Calculated properties

When the reaction O-H* + Hf(MeCp)2Me(OMe) → O-Hf(MeCp)2(OMe)* + CH4 (Hf(MeCp)2Me(OMe) = methoxo(methyl)bis(methylcyclopentadienyl)hafnium) at a full inhibitor layer of acetic acid (bound by AcOH + OH* → C2H3O2* + H2O; 6.7 per nm²), less one molecule per cell, on amorphous HfO2 with 6.7×10¹⁴ OH/cm² (1.19 nm² periodic slab model) is calculated with rev-vdW-DF2//r²SCAN+rVV10 (remark: not checked against measurements; a surface atom is drawn up, over an unknown barrier; one patch of a glass that a learned potential made), the reaction energy (from the separated reactants to the adsorbed products) is -1.32 eV and the reaction energy (from the separated reactants to the separated products) is -1.14 eV.
When NiAs-type NiSb is calculated with r²SCAN+SOC (remark: not checked against measurements), the squared Drude plasma energy (along a) is 41.5 eV² and the squared Drude plasma energy (along c) is 36.5 eV².
When polar orthorhombic (Pca21) HfO2 with Yb on 6.25% of the cation sites and compensating vacancies on 1.56% of the O sites (stress-free, one quasi-random Hf30Yb2O63 cell, uniform polarization reversal with the polar and spacer layers swapping roles) is calculated with DFT (PBEsol) (remark: the same calculation in r2SCAN+rVV10 missed its lab check; another path to the same state is lower; real films switch at far lower fields), the intrinsic coercive field from the path's steepest slope (forward) is 16.9 MV/cm and the intrinsic coercive field from the path's steepest slope (backward) is 14.7 MV/cm.
We ran r²SCAN+rVV10//rev-vdW-DF2 on CH3C(CH)OH(ads) → CH3C(C)OH(ads) + H(ads) on the Cu(111) surface (remark: not checked against measurements) and found that its reaction energy (each species adsorbed separately) is 0.15 eV.
When gaseous YCp2(nPr) is calculated with PBE0-D3(BJ), the shortest Y-C distance (centre to ligand) is 2.359 Å, the longest Y-C distance (centre to ligand) is 2.635 Å, the intrinsic atomic orbital charge on the central Y is 1.20 e and the Bader charge on the central Y is 1.92 e.
When an Al-on-Pd antisite in Al3Pd2 [No. 164] is calculated with r2SCAN meta-GGA, the relaxation volume (135-site supercell) is 4.7 Å³ and the Bader charge of the antisite Al atom is 0.06 e.
We ran RPBE on r²SCAN geometries on dissolved Mg in WSi2 [I4/mmm] (rich limits set by the pure elements or spontaneous vacancies, ignoring other compounds) (remark: not checked against measurements; may not be converged with the cell's size; this route is in doubt) and found that its equilibrium activation energy of diffusion as an interstitial, from its most stable site (W-rich) is 8.17 eV and its equilibrium activation energy of diffusion as an interstitial, from its most stable site (Si-rich) is 7.72 eV.
When the gas-phase dissociation InMe(NCO)⁺ → InMe⁺ + NCO is calculated with ωB97M-V//ωB97X-D3(BJ) (remark: not checked against measurements), the dissociation energy at 0 K is 3.05 eV.